First-principles data

compound	system	theory	remark	per-cell infrared absorption intensity for light polarized normal to the surface [km/mol]
α-cristobalite SiO<sub>2</sub>(101) surface with 4.9 NH<sub>2</sub>/nm²	band of the N-C stretch of CH2 bonded to C and N (mixed with the N-C stretch of CH3 bonded to N; skeletal bend at Hf bonded to five N; 2 modes per cell) at the reacting site after the step N-H* + Hf(NEtMe)4 → N-Hf(NEtMe)3* + HNEtMe, cell covering 1.6 square nanometres	r²SCAN+rVV10	not checked against measurements; one of several forms of this termination; the product may have lower forms	40
clean Si(001)-(2×1) surface	band of the Si-B stretch of BH2 bonded to Si (mixed with the motion of the slab's own bonds; one mode per cell) at the reacting site after the step BH3(g) → BH2* + H* (at the two atoms of one dimer (bare Si and bare Si)), cell covering 2.4 square nanometres	r²SCAN+rVV10	not checked against measurements; this method's intensities are noisy on Si and Ge, and weak ones by twofold or more; the product may have lower forms	0.9